otherwise H-covered diamond(111), reaction B(CH3)3(g) → B(CH3)2* + CH3* (dissociative adsorption) at two neighbouring top atoms (bare C and bare C), 0.88 nm² cell by r2SCAN+rVV10 -> Bader charge of reacting B (TS) 1.86 e
N3≡Si• dangling bond near the Si<sub>3</sub>N<sub>4</sub>/GaN(1-100) interface, a-Si<sub>3</sub>N<sub>4</sub> side of interface 1, d = 4.5 Å by hybrid DFT (HSE06) (remark: one site in one model; one charge is only metastable; this method missed its lab check; includes rebonding) -> mass-weighted structural difference between the equilibrium geometries in charge states +1 and -1 8.1 amu^½ Å
metathesis reaction Hf(CH3O)4 + AlCl3 → Hf(CH3O)3Cl + Al(CH3O)Cl2 in the gas phase by CCSD(T)//ωB97X-D3(BJ) (remark: not checked against measurements) -> ΔH<sub>rxn</sub> at 298 K -21.0 kJ/mol
gas-phase ligand exchange between MoO<sub>2</sub>I<sub>2</sub> and Al(C<sub>2</sub>H<sub>5</sub>)<sub>3</sub> to form MoO<sub>2</sub>(C<sub>2</sub>H<sub>5</sub>)I and Al(C<sub>2</sub>H<sub>5</sub>)<sub>2</sub>I by PW6B95-D3(BJ)//ωB97X-D3(BJ) (remark: not checked against measurements; the saddle lies below the separated products) -> singlet TS enthalpy relative to isolated reactants (T = 298 K) -53.6 kJ/mol
first intermediate in the aqueous cleavage of the Si-Si bond of Si(OH)3-Si(SiH3)2GeH3 (a cluster model of SiGe) by OH⁻, 3 further explicit waters, etchant at 1 mol/L, associative path; at this point: adduct by ωB97M-V/SMD//B3LYP-D4 -> Wiberg bond order (WBO) of the silicon–silicon bond to the leaving group 0.78, IAO charge on the central Si atom 1.60 e, intrinsic atomic orbital (IAO) charge of the departing silicon -0.25 e
corundum-type Ga<sub>2</sub>O<sub>3</sub>, Zn<sub>i</sub>, q = +2, defect density 1×10²⁰ cm⁻³, without phonon-carrier scattering, orientational average by HSE06 (partly with r2SCAN force constants) + T-matrix and Boltzmann transport (remark: the same calculation in r2SCAN missed its lab check on dopants that give free carriers; the defect's scattering is probably a little low) -> 300 K lattice thermal conductivity with phonon MFPs boundary-limited to 20 nm 4.86 W/mK, 300 K lattice thermal conductivity with phonon MFPs boundary-limited to 100 nm 6.96 W/mK, 300 K lattice thermal conductivity with phonon MFPs boundary-limited to 1000 nm 9.92 W/mK
a-GaZnO (Ga:Zn = 2:1), O atom (neighbours Ga at 1.87 Å (which has 5 O), Zn at 1.89 Å (4 O), Zn at 1.91 Å (4 O)), undefected host, quenched structure no. 5, broadening width 1 eV, energies corrected to reproduce the experimental peak in ZnO by LAK with a full core hole on r2SCAN geometries (remark: such values missed their lab check; a learned potential made the glass) -> O K-edge XAS peak position (5th of 5 peaks) 546.9 eV
F on O's site in amorphous InGaZnO4 of low density (4.75 g/cm³), at an O site originally bonded to Zn at 2.06 Å, In at 2.07 Å, In at 2.09 Å by DFT (r2SCAN) (remark: a learned potential made the glass; not checked against measurements; one site in one model) -> Fermi level, counted upwards from the conduction band minimum, at which the ion takes two electrons and parts into a neutral O vacancy and a distant ion (charge +1) -0.05 eV
an extra Ru atom in amorphous ZrSiO4, charge +4, Fermi level at mid-gap, mean over cells' lowest sites by r2SCAN+rVV10 on r2SCAN geometries (remark: not checked against measurements; a learned potential made the glass) -> formation energy in the Ru-rich limit (bulk Ru reference) 4.53 eV, solution energy relative to a free Ru atom -2.14 eV
Ce-doped antipolar orthorhombic Pbca ZrO<sub>2</sub> with 12.5% of the cation sites occupied by Ce, polar-phase (001) in-plane lattice, ε<sub>∥</sub> = 0%, this phase in its lowest-energy epitaxial orientation, single quasirandom Zr<sub>28</sub>Ce<sub>4</sub>O<sub>64</sub> supercell by HSE06 on r2SCAN+rVV10 geometries (remark: not checked against measurements) -> calculated bandgap (counting any defect levels) 3.99 eV
O<sub>2</sub> adsorbed on a fluorinated MgO(111) surface with 13.1 F per nm² in bridging sites, undissociated, 1.09 molecules/nm² by r2SCAN+rVV10 -> min. nonbonded d(O···Mg), O in adsorbate, Mg in surface 3.57 Å, largest-magnitude change in O-O bond length on adsorption (signed) 0.000 Å
amorphous SiO<sub>2</sub> with 4.1 F atoms/nm², Hf atom (bonded to 3 N and 5 C, and to O of the surface) of intact adsorbed HfCp(NMe2)3, coverage = 0.69/nm2 by r2SCAN on r2SCAN+rVV10 geometries (remark: one small patch, and a learned potential made the glass; the surface is metastable, as it has a lower form) -> atoms-in-molecules (AIM) charge on Hf in the ground state 2.33 e, Bader charge on Hf in the core-hole state, including the charge of the hole 2.29 e, adsorbate Bader electron gain in the core-hole state (overstates charge transfer) 0.12